Simulation summary

## CaZn2As2 in P-3m1, (10-12) surface, ending in As over Zn, from the bulk band edges
HSE results
E_vac − E_VBM: 4.62 eV

## Ag2Ga2Te3S(110) in C2, No. 5, terminated by S over Ga, from the bulk band edges
r2SCAN+rVV10 results
E_vac − E_VBM: 5.49 eV

## NiMnP2O7(20-1) in C2, No. 5, terminated by O over O, half a layer of NiMnP2O2 and O, from the bulk band edges
HSE results
E_vac − E_VBM: 8.23 eV

## Sr2CrMoO6(001) in C2/m, No. 12, terminated by half a layer of Cr over O, from the bulk band edges
r2SCAN+U results
E_vac − E_VBM: 3.08 eV

## Cu2Al2TeSe3 in C2, (110) surface, ending in Cu over Se, from the bulk band edges
HSE results
E_vac − E_VBM: 5.73 eV

## hexagonal antiperovskite Ba3BiN(10-10), terminated by Bi over Ba, from the bulk band edges
HSE results
E_vac − E_VBM: 3.38 eV

## Y3MoO7 in C2221, (001) surface, ending in Y2O3 over 2 O, from the bulk band edges
HSE results
E_vac − E_VBM: 3.61 eV

## Ba3Lu2O6(101) in I4/mmm, No. 139, terminated by LuO over O, from the bulk band edges
HSE results
E_vac − E_VBM: 4.80 eV